First-principles data

Crystal; Symmetry; Functional; ρλ product along the least favorable axis [×10⁻¹⁶ Ω m²]
Pd5Pt2Cu5; C2/m; DFT-r2SCAN; 16.5
CaPd3Sn; Cmcm; DFT-r2SCAN; 24.3